Simulation summary

Formula; Symmetry; experimental value; Theory; Result
TiGe3C4; P3m1; -; DFT-PBEsol; "elastic constant C13 75.87 GPa; elastic constant C33 382.4 GPa; elastic constant C44 61.39 GPa; Poisson's ratio (Hill average) 0.266; longitudinal speed of sound in a polycrystal 7.608 km/s; transverse speed of sound in a polycrystal 4.297 km/s"
GaSiO3; P-31m, trigonal; -; DFT-PBEsol; "elastic constant C13 69.45 GPa; elastic constant C33 208.4 GPa; elastic constant C44 41.33 GPa; Poisson's ratio (Hill average) 0.287; longitudinal speed of sound in a polycrystal 7.659 km/s; transverse speed of sound in a polycrystal 4.186 km/s"
CaHg2ZnS4; P3m1, trigonal; -; DFT-PBEsol; "elastic constant C13 41.57 GPa; elastic constant C33 96.84 GPa; elastic constant C44 1.31 GPa; Poisson's ratio (Hill average) 0.441"
Au2AgIn; I4/mmm, tetragonal; -; DFT-PBEsol; "elastic constant C13 124.3 GPa; elastic constant C33 142.9 GPa; elastic constant C44 37.39 GPa; Drude plasma energy (mean over directions) 8.626 eV; Drude plasma energy (in the basal plane) 8.655 eV; Drude plasma energy (along c) 8.569 eV"
AgGaGeSe4; I-4, tetragonal; -; hybrid DFT (HSE06); "elastic constant C13 27.86 GPa; elastic constant C33 50.42 GPa; elastic constant C44 26.77 GPa; Poisson's ratio (Hill average) 0.258; longitudinal speed of sound in a polycrystal 3.316 km/s; transverse speed of sound in a polycrystal 1.895 km/s"
Cd3Ga3Te2SeI3; P31m, trigonal; -; rVV10; "elastic constant C13 12.78 GPa; elastic constant C33 31.44 GPa; elastic constant C44 8.25 GPa; Poisson's ratio (Hill average) 0.287"
BaInGeH; P3m1; -; HISS; "elastic constant C13 19.73 GPa; elastic constant C33 56.69 GPa; elastic constant C44 35.55 GPa; Poisson's ratio (Hill average) 0.190; longitudinal speed of sound in a polycrystal 4.006 km/s; transverse speed of sound in a polycrystal 2.478 km/s"
Ba2AgAs; R-3m, rhombohedral; -; DFT-PBEsol; "elastic constant C13 17.70 GPa; elastic constant C33 25.22 GPa; elastic constant C44 16.50 GPa; Poisson's ratio (Hill average) 0.280; longitudinal speed of sound in a polycrystal 2.769 km/s; transverse speed of sound in a polycrystal 1.531 km/s"
ZrHf2W; P4/mmm, tetragonal; -; DFT-PBEsol; "elastic constant C13 102.0 GPa; elastic constant C33 150.0 GPa; elastic constant C44 54.04 GPa; Drude plasma energy (mean over directions) 5.774 eV; Drude plasma energy (in the basal plane) 6.330 eV; Drude plasma energy (along c) 4.457 eV"
TaRuGe; P-6m2, hexagonal; -; DFT-PBEsol; "elastic constant C13 106.8 GPa; elastic constant C33 422.8 GPa; elastic constant C44 69.18 GPa; Drude plasma energy (mean over directions) 5.742 eV; Drude plasma energy (in the basal plane) 5.063 eV; Drude plasma energy (along c) 6.902 eV"
CdTe (cadmium telluride); P6_3/mmc, hexagonal; CdTe (zincblende, F-43m): Poisson's ratio = 0.41, longitudinal speed of sound = 3.4 km/s (300 K), transverse speed of sound = 1.7 km/s (300 K); DFT-PBEsol; "elastic constant C13 43.56 GPa; elastic constant C33 91.63 GPa; elastic constant C44 9.11 GPa; Poisson's ratio (Hill average) 0.405; longitudinal speed of sound in a polycrystal 3.115 km/s; transverse speed of sound in a polycrystal 1.244 km/s"
ScPt2In; P4/mmm, tetragonal; -; DFT (r2SCAN); "elastic constant C13 116.2 GPa; elastic constant C33 247.6 GPa; elastic constant C44 57.79 GPa; Drude plasma energy (mean over directions) 5.139 eV; Drude plasma energy (in the basal plane) 6.172 eV; Drude plasma energy (along c) 1.747 eV"